crystal	space group	functional	remark	result
Hf4Nb2CN5	P-3m1, no. 164	MACE-MPA-0 (machine-learned potential)	-	stiffness matrix element C44 142.5 GPa; Hill-averaged Poisson ratio 0.260
ordered Hg0.5Zn0.5S	P3m1, no. 156	SevenNet-0 (machine-learned potential)	-	stiffness matrix element C44 16.55 GPa
ScIn3O6	R3, no. 146	DFT-PBEsol	-	stiffness matrix element C44 65.66 GPa; maximum phonon frequency at Γ (simulation cell) 603.5 cm-1; Hill-averaged Poisson ratio 0.328; polycrystalline P-wave velocity 6.345 km s⁻¹; aggregate shear-wave velocity V_S 3.210 km s⁻¹; Debye temperature Θ_D from the average sound velocity 461.6 K
Ba2MoWO8	I-4	PET-OMAD-S (machine-learned potential)	-	stiffness matrix element C44 26.56 GPa; maximum phonon frequency at Γ (simulation cell) 910.0 cm-1; Hill-averaged Poisson ratio 0.320; polycrystalline P-wave velocity 4.025 km s⁻¹; aggregate shear-wave velocity V_S 2.070 km s⁻¹; Debye temperature Θ_D from the average sound velocity 271.1 K
ordered Ba0.5Sr0.5F2	R-3m, no. 166	PET-MAD-S 1.6 (machine-learned potential)	-	stiffness matrix element C44 32.08 GPa
Si3Ge2Sn	P3m1, no. 156	PET-OMat-S (machine-learned potential)	-	stiffness matrix element C44 38.33 GPa; Hill-averaged Poisson ratio 0.225; theoretical Vickers hardness (H_v, empirical model) 6.436 GPa
Fe3Co4	I4mm, no. 107	MACE-MPA-0 (machine-learned potential)	-	stiffness matrix element C44 143.7 GPa; Hill-averaged Poisson ratio 0.306
YAgIn	I4mm, no. 107	PET-OMat-S (machine-learned potential)	-	stiffness matrix element C44 29.07 GPa; Hill-averaged Poisson ratio 0.335; polycrystalline P-wave velocity 3.506 km s⁻¹; aggregate shear-wave velocity V_S 1.746 km s⁻¹; Debye temperature Θ_D from the average sound velocity 203.1 K
Ca2TiRuO6	P4/mmm, no. 123	SevenNet-l3i5 (machine-learned potential)	-	stiffness matrix element C44 62.06 GPa; maximum phonon frequency at Γ (simulation cell) 815.2 cm-1; Hill-averaged Poisson ratio 0.318; polycrystalline P-wave velocity 7.791 km s⁻¹; aggregate shear-wave velocity V_S 4.025 km s⁻¹; Debye temperature Θ_D from the average sound velocity 587.8 K
ordered InP0.8As0.2	R3m, no. 160	GFN1-xTB (tight binding)	-	stiffness matrix element C44 19.62 GPa
ordered Ga0.5Al0.5P0.5Sb0.5	P3m1, no. 156	DFT-PBEsol	-	stiffness matrix element C44 27.42 GPa; Hill-averaged Poisson ratio 0.278; theoretical Vickers hardness (H_v, empirical model) 4.899 GPa; polycrystalline P-wave velocity 5.000 km s⁻¹; aggregate shear-wave velocity V_S 2.771 km s⁻¹; Debye temperature Θ_D from the average sound velocity 316.4 K
ordered Ga0.5Al0.5As0.5Sb0.5	R3m, no. 160	PET-OMat-S (machine-learned potential)	-	stiffness matrix element C44 27.99 GPa
ordered ZnS0.8Te0.2	I-4m2, no. 119	PET-OMat-S (machine-learned potential)	-	stiffness matrix element C44 38.14 GPa
rubidium graphite (RbC8)	P6/mmm, no. 191	DFT (LDA)	-	stiffness matrix element C44 5.29 GPa
ordered Cd0.5Zn0.5O	P3m1, no. 156	DFT-PBEsol	doubtful	stiffness matrix element C44 18.00 GPa; Hill-averaged Poisson ratio 0.403; polycrystalline P-wave velocity 4.863 km s⁻¹; aggregate shear-wave velocity V_S 1.961 km s⁻¹; Debye temperature Θ_D from the average sound velocity 275.6 K
ScInN2	P4/mmm	DFT-PBE	-	stiffness matrix element C44 125.6 GPa
Fe5Co4Ni	P4/mmm, no. 123	EAM (force field)	-	stiffness matrix element C44 123.6 GPa; Hill-averaged Poisson ratio 0.340
iron(III) antimonate (FeSbO4)	I41md, no. 109	CHGNet 0.3.0 (machine-learned potential)	-	stiffness matrix element C44 56.06 GPa; Hill-averaged Poisson ratio 0.309; polycrystalline P-wave velocity 6.008 km s⁻¹; aggregate shear-wave velocity V_S 3.156 km s⁻¹; Debye temperature Θ_D from the average sound velocity 465.2 K
AuYSe2	P3m1, no. 156	PET-OMat-S (machine-learned potential)	-	stiffness matrix element C44 12.32 GPa; Hill-averaged Poisson ratio 0.344; polycrystalline P-wave velocity 2.535 km s⁻¹; aggregate shear-wave velocity V_S 1.235 km s⁻¹; Debye temperature Θ_D from the average sound velocity 136.0 K
RbLaF4	R-3m	PET-MAD-S 1.6+D3(BJ) (machine-learned potential)	-	stiffness matrix element C44 22.91 GPa
IrPdGe	P4/nmm, no. 129	SevenNet-l3i5 (machine-learned potential)	doubtful: the cell is unstable against strain in DFT	stiffness matrix element C44 1.67 GPa; Hill-averaged Poisson ratio 0.439
ordered Mg0.5Zn0.5SiO3	R3, no. 146	DFT-PBE	-	stiffness matrix element C44 56.21 GPa; maximum phonon frequency at Γ (simulation cell) 752.4 cm-1; Hill-averaged Poisson ratio 0.280; polycrystalline P-wave velocity 8.351 km s⁻¹; aggregate shear-wave velocity V_S 4.613 km s⁻¹; Debye temperature Θ_D from the average sound velocity 730.4 K
ordered InAl0.5Ga0.5O3	R3, no. 146	MACE-MPA-0 (machine-learned potential)	-	stiffness matrix element C44 72.92 GPa; Hill-averaged Poisson ratio 0.291; polycrystalline P-wave velocity 6.583 km s⁻¹; aggregate shear-wave velocity V_S 3.571 km s⁻¹; Debye temperature Θ_D from the average sound velocity 533.5 K
TaW2Mo2C5	P3m1, no. 156	PET-OMAD-S (machine-learned potential)	-	stiffness matrix element C44 208.4 GPa; Hill-averaged Poisson ratio 0.234
Fe5Co2Ni3	P4/mmm	PET-OMat-S (machine-learned potential)	-	stiffness matrix element C44 99.78 GPa; Hill-averaged Poisson ratio 0.323
Co2Ag	I4/mmm, no. 139	EAM (force field)	-	stiffness matrix element C44 78.12 GPa; Hill-averaged Poisson ratio 0.348; polycrystalline P-wave velocity 4.849 km s⁻¹; aggregate shear-wave velocity V_S 2.340 km s⁻¹; Debye temperature Θ_D from the average sound velocity 330.2 K
ordered In0.8Ga0.2Te	R-3m, no. 166	SevenNet-0 (machine-learned potential)	-	stiffness matrix element C44 20.92 GPa
SrZrO2	R3m, no. 160	MACE-MPA-0 (machine-learned potential)	-	stiffness matrix element C44 31.80 GPa; Hill-averaged Poisson ratio 0.353; polycrystalline P-wave velocity 5.367 km s⁻¹; aggregate shear-wave velocity V_S 2.557 km s⁻¹; Debye temperature Θ_D from the average sound velocity 326.0 K
LaY2AlO6	R3, no. 146	MACE-MPA-0+D3(BJ) (machine-learned potential)	-	stiffness matrix element C44 53.79 GPa; Hill-averaged Poisson ratio 0.334
ordered ZnSe0.5Te0.5	P-4m2, no. 115	DFT (LDA)	-	stiffness matrix element C44 37.67 GPa; Hill-averaged Poisson ratio 0.304; polycrystalline P-wave velocity 4.157 km s⁻¹; aggregate shear-wave velocity V_S 2.206 km s⁻¹; Debye temperature Θ_D from the average sound velocity 253.8 K
ScCdInO4	R3m, no. 160	MACE-MPA-0 (machine-learned potential)	-	stiffness matrix element C44 25.29 GPa; Hill-averaged Poisson ratio 0.374; polycrystalline P-wave velocity 5.575 km s⁻¹; aggregate shear-wave velocity V_S 2.497 km s⁻¹; Debye temperature Θ_D from the average sound velocity 346.2 K
CaAl2SnO6	R-3, no. 148	SevenNet-0 (machine-learned potential)	-	stiffness matrix element C44 33.56 GPa; maximum phonon frequency at Γ (simulation cell) 616.7 cm-1; Hill-averaged Poisson ratio 0.279; polycrystalline P-wave velocity 6.914 km s⁻¹; aggregate shear-wave velocity V_S 3.827 km s⁻¹; Debye temperature Θ_D from the average sound velocity 543.8 K